DFT results

COH* dissociation into OH* and C* on the Al-terminated RuAl(100) surface
functional: harmonic transition-state theory on r2SCAN+rVV10//rev-vdW-DF2
remark: the same calculation in rev-vdW-DF2 missed its lab check on barriers
log10 of the forward rate constant in s⁻¹ at 200 °C: 12.7
log10 of the forward rate constant in s⁻¹ at 300 °C: 12.7
log10 of the forward rate constant in s⁻¹ at 400 °C: 12.8
common logarithm of the rate constant of the back reaction in s⁻¹ per site, at 300 °C and unit coverages: -0.1

interstitial Ge in a-SiN:H with 20 at.% H, charge 0, mean over cells
functional: HSE06 on r2SCAN geometries
remark: not checked against measurements; the glass is a bond-switching model; a lower path may be missing; the guest binds to a flaw of the glass in some cells
ΔE‡ for 10 Å migration from the lowest-energy site: 2.94 eV

hydroxylated monoclinic ZrO2(-111), with 4.5 bridging OH per nm², reaction [C4H10O3P]H* + Hf(NMe2)4 → [C4H10O3P]Hf(NMe2)3* + HNMe2 (Hf(NMe2)4 = tetrakis(dimethylamido)hafnium) at a full inhibitor layer of butylphosphonic acid (bound by BuPO3H2 + OH* → PC4H10O3* + H2O; 4.5 per nm²), 1.33 nm² cell, gas at 10 Pa
functional: transition-state theory on optB88-vdW//r2SCAN+rVV10
remark: not checked against measurements; a product has no bond to the surface, and might desorb; other bonds change too; the reference layer relaxed to a lower form; the separated products may be too high; with estimated vibrations
Arrhenius activation energy for desorption of the gaseous product at 250 °C: 0.69 eV
log10 of the first-order rate constant for desorption of the gaseous product in s⁻¹ at 250 °C: 10.3

the gas-phase dissociative ionization e⁻ + 1-C6H12 → nPr + allyl⁺ + 2 e⁻, parent molecule: 1-hexene, allyl: allyl radical
functional: CCSD(T)//ωB97X-D3(BJ)
thermochemical threshold Eth(0 K): 11.26 eV

reaction AlH2(N(CH3)3)* → AlH2* + N(CH3)3* on Al-terminated θ-CuAl2(001)
functional: rev-vdW-DF2
stretched Al-N bond length in the TS geometry (bond breaking): 3.23 angstrom
transition-state imaginary-mode wavenumber with immobile slab atoms, sign dropped: 54 1/cm
net Bader charge of the adsorbate at the transition state: -0.06 e
ΔE_ZPE‡ for the forward reaction: -0.07 eV

bare C54-TiSi2(001), Al atom (bonded to 3 C, and to Si and 2 Ti of the surface) of intact adsorbed AlMe3, coverage 0.64 per nm²
functional: RPBE ΔSCF on r2SCAN+rVV10 geometries
remark: not checked against measurements; the thin slab distorts; the surface is metastable, as it has a lower form; a bond of the surface opens
core-level Al 2p3/2 binding-energy shift (relative to Al bonded to 3 C in gaseous AlMe3, after adding the adsorbate-free surface's work function): -2.14 eV

bare Co(0001), Cl atom (bonded to 3 Co of the surface) of the adsorbed product of the step HfCl4 → HfCl3* + Cl*, coverage 1.19 per nm²
functional: r2SCAN on r2SCAN+rVV10 geometries
remark: the product may have lower forms
net Bader charge of the chlorine atom in the ground state: -0.55 e
net Bader charge of the core-ionized chlorine atom, core-hole charge included: -0.04 e
adsorbate's uptake of Bader electrons in response to core ionisation (overstates the charge transfer): 0.58

aqueous-phase ligand substitution step [MoO₃(C₂O₄)]²⁻ + C₂H₂O₄ ⇄ [MoO₂(C₂O₄)₂]²⁻ + H₂O, ligand, in any protonation state: oxalate
functional: LC-ωPBE-D3(BJ)/SMD//B3LYP-D4 with no outer waters
remark: not checked against measurements, and ωB97M-V/SMD's mean absolute error on binding constants is 8.1 log units
log10(Keq) at T = 25 °C: 9.9

Lu–Os pair (neutral atoms, isolated), lowest electronic state found, head-on collision, by centre-of-mass energy
functional: scalar-relativistic MP2
remark: not checked against measurements; lacks spin-orbit coupling, which matters here; far from CCSD(T), as second order isn't enough
minimum approach distance at an energy of 10 eV: 1.546 angstrom

substitutional fluorine impurity (F_O) in an amorphous oxide of Ga and Zn in the atomic ratio 1:5, at an O site originally bonded to Ga at 1.80 Å, Ga at 1.82 Å, Zn at 1.96 Å, Fermi level at the conduction band minimum, against ½F2 and ½O2
functional: DFT-r2SCAN
remark: a learned potential made the glass; not checked against measurements; one site in one model; the ion has left its site, so it's more like an interstitial near a neutral vacancy
E^f (q = -1): 0.61 eV

bixbyite In2O3 (Ia-3), Fe on In's site, S6-symmetric In site, neutral, 5 unpaired electrons, 1e20 defects/cm³
functional: PBEsol (partly with r2SCAN force constants) + T-matrix and Boltzmann transport
remark: the same calculation in r2SCAN missed its lab check; leaves out scattering by the defect's spin or reorientation
average phonon-defect scattering rate at 0.5 THz due to force-constant changes only: 0.0030 ns⁻¹
average phonon-defect scattering rate at 1 THz due to force-constant changes only: 0.049 ns⁻¹
average phonon-defect scattering rate at 1.5 THz due to force-constant changes only: 0.26 ns⁻¹
average phonon-defect scattering rate at 2 THz due to force-constant changes only: 1.1 ns⁻¹
average phonon-defect scattering rate at 3 THz due to force-constant changes only: 29 ns⁻¹
average phonon-defect scattering rate at 4 THz due to force-constant changes only: 37 ns⁻¹

H2 adsorbed on Mo(110) precovered with 2.3 (Cp) per nm², 1.75 nm² cell
functional: rev-vdW-DF2
remark: an adsorbed state may be short-lived
q_Bader(ads): -0.20 e
adsorption-induced work function change: 0.09 eV
ω_max of the adsorbate (harmonic): 2385 1/cm

amorphous 1:3:2 indium-gallium-zinc oxide, O atom (bonded to 1 Ga and 2 Zn; 2.74 Å from the defect) at interstitial H (charge -1; as H on metal; nearest metals Ga at 1.6 Å, Zn at 2.0 Å, Ga at 2.6 Å, Ga at 2.9 Å and Ga at 3.0 Å)
functional: DFT-r2SCAN
remark: not checked against measurements; a learned potential made the glass; usually not the lowest form at this charge; without the cell's charged background, about 0.2 eV higher per unit of positive charge; with the core hole its sign may differ
initial-state O 1s core-level binding energy shift relative to the O average in the defect-free film: -0.50 eV
initial-state ΔBE(O 1s) vs. the same atom without the defect: 0.00 eV

one Zn atom on a free-standing 1H-MoS₂ sheet missing one complete MoS_6 trigonal prism
functional: r2SCAN+rVV10
remark: not checked against measurements; the empty opening is metastable; the atom falls into the opening, which then holds it; leaving the opening costs more
Eb for penetration through the sheet, from the landing site: 0.00 eV

H₂O₂ + Si(OH)(SiH₃)₂(SnH₃) → H₂O + Si(OH)(SiH₃)(SnH₃)(OSiH₃) (in water), undissociated molecules at 1 mol/L in pure water, no explicit solvent
functional: r2SCAN-D4/SMD//B3LYP-D4
remark: checked against only a few measurements
free energy of reaction ΔGr (T = 25 °C): -501.0 kJ mol⁻¹

gas-phase reaction Sn(OH) → Sn + OH
functional: a collision-limit estimate on ωB97M(2)//PBE0-D3(BJ)
remark: not checked against measurements; spin-orbit coupling is treated only roughly
upper bound on log10(k∞/s⁻¹) at 200 °C: -23.8
upper bound on log10(k∞/s⁻¹) at 300 °C: -17.1
upper bound on log10(k∞/s⁻¹) at 400 °C: -12.3

polar orthorhombic (Pca21) Hf0.5Zr0.5O2 with Sc on 6.25% of the cation sites and compensating vacancies on 1.56% of the O sites, (111) film at +2% biaxial strain, one quasi-random Hf15Zr15Sc2O63 cell, uniform polarization reversal with oxygen crossing the cation planes, through Pbcm
functional: r2SCAN+rVV10
remark: this method missed its lab check; real films switch at far lower fields
homogeneous-switching coercive field from the path's steepest slope, forward: 17.3 MV/cm
intrinsic Ec from the steepest slope of the path (backward): 17.4 MV/cm

gas-phase ligand exchange Ru(CH3)Cp(CO)2 + AlH3 → RuH(CH3)(CO)2 + AlH2Cp
functional: transition-state theory with Eckart tunneling on PBE0-D3(BJ)//ωB97X-D3(BJ)
remark: not checked against measurements; in ωB97M-V at 300 °C it's limited by the products' separation, so only an upper bound
log10 k at 100 °C (high-pressure limit, k in cm³ molecule⁻¹ s⁻¹): -25.0
log10 k at 200 °C (high-pressure limit, k in cm³ molecule⁻¹ s⁻¹): -21.0
log10 k at 300 °C (high-pressure limit, k in cm³ molecule⁻¹ s⁻¹): -18.4
log10 k at 400 °C (high-pressure limit, k in cm³ molecule⁻¹ s⁻¹): -17.1

hydrogenated amorphous silicon carbide (SiC:H) with 42% H (modelled as Si40C44H60), reaction Si-CH3 + H2O → Si-OH + CH4 of one molecule with one Si-CH3 bond, at one 1.88 Å bond picked as typical, with the attacked Si bonded to 4 C, and the leaving C to 3 H and 1 Si at angles of 106°, 108° and 120° to the bond
functional: transition-state theory on r2SCAN+rVV10
remark: not checked against measurements; the glass is a bond-switching model; no tunnelling or back reaction
decadic logarithm of the kinetic prefactor in s⁻¹ with the zero-point vibrational term at 900 °C: 12.9

sapphire (Al₂O₃), pair made of hydrogen at an interstitial site and a germanium substitutional on aluminum (Hᵢ–Ge_Al), charge +1, spin 1/2, about C1 symmetry, nucleus: O with 3 Al at 1.85 to 1.99 Å and 1 Ge at 1.93 Å, 1.93 Å from the atom with the most spin
functional: DFT-HSE06
remark: this charge is never the stable one
smallest-magnitude principal value of the ¹⁷O hyperfine tensor: -118 MHz
intermediate-magnitude principal value of the ¹⁷O hyperfine tensor: -118 MHz
largest-magnitude principal value of the ¹⁷O hyperfine tensor: -179 MHz
core contribution to the ¹⁷O Fermi contact term: 14.6 MHz

Te–Bi pair (neutral atoms, isolated), lowest electronic state found
functional: scalar-relativistic r2SCAN
highest occupied orbital eigenvalue εH at 1.5 Å: -2.96 eV
highest occupied orbital eigenvalue εH at 1.6 Å: -3.11 eV
highest occupied orbital eigenvalue εH at 1.8 Å: -3.37 eV
highest occupied orbital eigenvalue εH at 2 Å: -3.66 eV
highest occupied orbital eigenvalue εH at 2.2 Å: -3.97 eV
highest occupied orbital eigenvalue εH at 2.4 Å: -4.28 eV

gas-phase dissociation Zr(OMe)3⁻ → Zr(OMe)2 + OCH3⁻
functional: ωB97M-V//ωB97X-D3(BJ)
remark: not checked against measurements; a ground state's spin is unsure; spin-contaminated
dissociation energy at 0 K: 3.88 eV

reaction Ti(CH3CH(CH2)CH3)Br3* → Ti(CH3C(CH2)CH3)Br3* + H* on Al-terminated γ-TiAl(110)
functional: RPBE//rev-vdW-DF2
remark: this method puts whole depositions too far uphill
reaction energy E_rxn, non-interacting separate adsorbates: 0.44 eV

amorphous SiO₂ with a surface OH density of 4.1 nm⁻², C atom (in a molecule with no bond to the surface; bonded to 3 H and O) of intact adsorbed SiMe3(OMe), coverage 0.69 per nm²
functional: PBEsol ΔSCF on r2SCAN+rVV10 geometries
remark: not checked against measurements; one small patch, and a learned potential made the glass; the surface is metastable, as it has a lower form
core-level C 1s binding-energy shift (relative to C bonded to 3 H and O in gaseous SiMe3(OMe)): -0.45 eV

gas-phase reaction Si(OCH3)3(CH2CH2CH3) + Si(O)(OSiH3)3 → Si(OCH3)3(CH2CH2CH2) + Si(OH)(OSiH3)3, second reactant: a molecular model of a non-bridging oxygen, which is an Si-O radical; surface modeled: silica
functional: transition-state theory with Eckart tunneling on ωB97M-V//ωB97X-D3(BJ)
remark: not checked against measurements; overstated, as the saddle lies below the reactants
log10 k at 100 °C (high-pressure limit, k in cm³ molecule⁻¹ s⁻¹): -14.2
log10 k at 200 °C (high-pressure limit, k in cm³ molecule⁻¹ s⁻¹): -14.9
log10 k at 300 °C (high-pressure limit, k in cm³ molecule⁻¹ s⁻¹): -15.3
log10 k at 400 °C (high-pressure limit, k in cm³ molecule⁻¹ s⁻¹): -15.6

one Nb adatom on free-standing monolayer 1H-MoS₂ with a 21.8° pentagon/heptagon tilt grain boundary (S-S bonded)
functional: HSE06+rVV10 on r2SCAN+rVV10 geometries
remark: the same calculation in r2SCAN+rVV10 missed its lab check
Eb at the lowest-energy site, relative to the free atom (positive = bound): 9.29 eV
relative energy of the deepest site (zero: adatom on pristine sheet): -6.60 eV

polar orthorhombic HfO₂ (space group Pca2₁), (011) film at 0% biaxial strain, uniform polarization reversal with oxygen crossing the cation planes, through Pbcm
functional: DFT-PBEsol
remark: not checked against measurements
barrier height for polarization switching: 173.0 meV per formula unit
half of the polarisation reversal 2P_s along the c-axis: 67.7 μC/cm²

CO adsorbed on Si-terminated CoSi2(111) precovered with 3.6 CO per nm², 1.12 nm² cell
functional: rev-vdW-DF2
q_Bader(ads): -0.29 e
adsorption-induced work function change: 0.03 eV
ω_max of the adsorbate (harmonic): 1954 1/cm

the gas-phase dissociative ionization e⁻ + CCl2Br2 → CCl2Br + Br⁺ + 2 e⁻
functional: PBE0-D3(BJ)//ωB97X-D3(BJ)
thermochemical threshold Eth(0 K): 13.89 eV

a 6-atom Co cluster on θ-TaN(0001), with a full layer of NH in the places of the next N, lowest form found, unreacted with the surface
functional: r2SCAN+rVV10
remark: this method missed its lab check; rests on an intact structure that is metastable against reacting with the surface; the program warned about an electronic state; the slab's magnetism may be an artefact; an idealized termination
energy gain per atom on clustering of isolated adatoms (positive if clustering is favourable): -0.08 eV
adatom detachment energy (one atom, final state an isolated adatom): -0.04 eV
Eb/n relative to isolated gas-phase atoms (positive = bound): 2.87 eV
E_frag (4 + 2 atoms, fragments adsorbed): 0.20 eV
E_frag (3 + 3 atoms, fragments adsorbed): -1.75 eV

GaN, gallium-on-nitrogen antisite defect (Ga_N), charge -1, spin 1/2, about Cs symmetry, nucleus: Ga with 3 N at 1.97 to 1.98 Å and 1 Ga at 2.20 Å, 2.2 Å from the atom with the most spin
functional: DFT-HSE06
remark: the isotropic part lacks core polarization
⁶⁹Ga principal hyperfine coupling constant (smallest in magnitude): -38.3 MHz
intermediate-magnitude principal value of the ⁶⁹Ga hyperfine tensor: -50.1 MHz
principal value of A(⁶⁹Ga) with the greatest magnitude: -51.8 MHz

sp²-bonded a-BN, one H2 molecule, at one cell's bottleneck, in a ring of 8 B and 8 N atoms, centred 2.03 Å from the nearest atom of the undisturbed glass, closest contact H to B 2.16 Å
functional: rev-vdW-DF2 on r2SCAN+rVV10 geometries
remark: not checked against measurements; the glass is a bond-switching model; for the intact gas, which may also react with the glass
gas permeation barrier, taken as the maximum insertion energy along the easiest path through the glass with respect to the free gas: 0.55 eV
diffusion barrier (highest point on the lowest-barrier path through the glass, relative to the lowest-energy site): 0.67 eV